At the r²SCAN+rVV10 level, Te₂S₅ [P2/c] shows a density of 3.42 g/cm³, an energy above competing phases of 49 meV/atom and a cohesive energy of 2.86 eV/atom.
According to r²SCAN+U, Ca₂MnVO₄ [P2/m] has a density of 4.35 g/cm³.
According to r²SCAN+rVV10, Mg₃O₂Se [Cmcm] has a density of 3.65 g/cm³, an energy above competing phases of 76 meV/atom and a cohesive energy of 4.74 eV/atom.
At the r²SCAN level, Ca₄HfAs₄ [C2/c] shows a density of 4.94 g/cm³, an energy above competing phases of 19 meV/atom and a cohesive energy of 4.26 eV/atom.
At the r²SCAN level, Y₂PdGe₃ [P6/mmm] shows a density of 6.74 g/cm³, an energy above competing phases of 7 meV/atom, a cohesive energy of 4.88 eV/atom and a states at Fermi level of 0.33 per eV per atom.
At the r²SCAN level, CrB-type ScGa shows a density of 4.78 g/cm³, an energy above competing phases of -35 meV/atom, a cohesive energy of 4.11 eV/atom and a states at Fermi level of 0.65 per eV per atom.
At the r²SCAN+U level, CrP₂O₇ [P2₁] shows a density of 3.04 g/cm³ and an energy above competing phases of 24 meV/atom.
According to r²SCAN, Ta₂MnB₄ [Immm] has a density of 10.92 g/cm³, an energy above competing phases of 132 meV/atom, a cohesive energy of 6.85 eV/atom and a states at Fermi level of 0.23 per eV per atom.
According to r²SCAN+rVV10, InTe₂ [I4/m] has a density of 6.02 g/cm³, an energy above competing phases of 40 meV/atom and a cohesive energy of 2.87 eV/atom.
At the r²SCAN+rVV10 level, Zn3AlSb3 [C2] (no spin) shows a density of 5.49 g/cm³ and a cohesive energy of 2.52 eV/atom.
According to r²SCAN, SrTiInSi₂ [Cmc2₁] has a density of 4.33 g/cm³, an energy above competing phases of 276 meV/atom, a cohesive energy of 4.00 eV/atom and a states at Fermi level of 0.48 per eV per atom.
At the r²SCAN level, spinel V₃O₄ shows a density of 4.83 g/cm³, an energy above competing phases of 3 meV/atom and a cohesive energy of 6.18 eV/atom.
According to r²SCAN+rVV10, Au₂SbI [P3̄] has a density of 9.51 g/cm³, an energy above competing phases of 75 meV/atom, a cohesive energy of 3.03 eV/atom and a states at Fermi level of 0.24 per eV per atom.
According to r²SCAN, GeP₂ [Pbam] has a density of 3.29 g/cm³ and a cohesive energy of 3.57 eV/atom.
At the r²SCAN+rVV10 level, ZnIn₂SnO₆ [Ibca] shows a density of 6.91 g/cm³, an energy above competing phases of 35 meV/atom and a cohesive energy of 4.59 eV/atom.
According to r²SCAN, Hf₇Si [Pnma] has a density of 12.39 g/cm³, an energy above competing phases of 141 meV/atom, a cohesive energy of 6.31 eV/atom and a states at Fermi level of 0.84 per eV per atom.
At the r²SCAN+U level, SrV₂O₅ [P2₁2₁2₁] shows a density of 4.33 g/cm³ and an energy above competing phases of 32 meV/atom.
According to r²SCAN, ScFeC₂ [P6₃/mmc] has a density of 4.97 g/cm³, an energy above competing phases of 69 meV/atom, a cohesive energy of 6.25 eV/atom and a states at Fermi level of 0.39 per eV per atom.
At the r²SCAN level, Bi₂Cd₅O₈ [I4/mmm] shows a density of 8.46 g/cm³, an energy above competing phases of 143 meV/atom, a cohesive energy of 3.30 eV/atom and a states at Fermi level of 0.01 per eV per atom.
According to r²SCAN+rVV10, Y₃CuAs₂O₂ [P6̄m2] has a density of 5.90 g/cm³, an energy above competing phases of 73 meV/atom, a cohesive energy of 5.95 eV/atom and a states at Fermi level of 0.10 per eV per atom.
According to r²SCAN, V₃BC₂ [C2] has a density of 5.57 g/cm³, an energy above competing phases of 31 meV/atom, a cohesive energy of 6.57 eV/atom and a states at Fermi level of 0.45 per eV per atom.
According to r²SCAN, ZrNi₂ [Fd3̄m] has a density of 8.39 g/cm³, an energy above competing phases of 56 meV/atom, a cohesive energy of 5.39 eV/atom and a states at Fermi level of 0.97 per eV per atom.
According to r²SCAN+rVV10, PtIn₂Se₅ [R3̄m] has a density of 7.26 g/cm³, an energy above competing phases of 31 meV/atom, a cohesive energy of 3.67 eV/atom and a states at Fermi level of 0.19 per eV per atom.
At the r²SCAN level, BaLaSbO₅ [P4₂/n] (spin-restricted) shows a density of 6.28 g/cm³ and a cohesive energy of 5.40 eV/atom.
According to r²SCAN, Co₆PtCu [Fm3̄m] has a density of 10.93 g/cm³, a cohesive energy of 4.72 eV/atom and a states at Fermi level of 0.673 per eV per atom.
At the r²SCAN+rVV10 level, ordered Hg₀.₅Cd₀.₅Te [R3̄m] shows a density of 8.52 g/cm³, a cohesive energy of 1.99 eV/atom and a states at Fermi level of 0.613 per eV per atom.
According to r²SCAN+U+rVV10, CoSnWO₆ [Pbcn] has a density of 7.52 g/cm³ and an energy above competing phases of 12 meV/atom.
According to r²SCAN+rVV10, Nb₂O₅ [C2/c] has a density of 6.42 g/cm³ and a cohesive energy of 6.87 eV/atom. As measured, Nb2O5 (phase not stated) has a density of 4.47 g/cm³ (theoretical (fully dense)) and a cohesive energy of 6.85 eV per atom (atomization enthalpy at 298 K, from measured heats, thermochemical cycle).
At the r²SCAN level, Ba₃ScInN₄ [P4/nmm] shows a density of 5.48 g/cm³, an energy above competing phases of 233 meV/atom, a cohesive energy of 4.28 eV/atom and a states at Fermi level of 0.48 per eV per atom.
At the r²SCAN+rVV10 level, SiO₂ [I4̄3m] shows a density of 1.81 g/cm³, an energy above competing phases of 41 meV/atom and a cohesive energy of 6.52 eV/atom. Experiment gives SiO2 (amorphous, fused quartz) a density of 2200 kg/m³ (298 K). Experiment gives SiO2 (amorphous, silica glass) a cohesive energy of 6.42 eV per atom (mean atomisation enthalpy).
At the r²SCAN+rVV10 level, Ni₃GaAs₃ [P3m1] shows a density of 7.15 g/cm³, an energy above competing phases of 141 meV/atom, a cohesive energy of 4.07 eV/atom and a states at Fermi level of 0.48 per eV per atom.
According to r²SCAN+rVV10, La₂VTe₅ [P4/mmm] has a density of 6.62 g/cm³, an energy above competing phases of 126 meV/atom, a cohesive energy of 4.50 eV/atom and a states at Fermi level of 0.17 per eV per atom.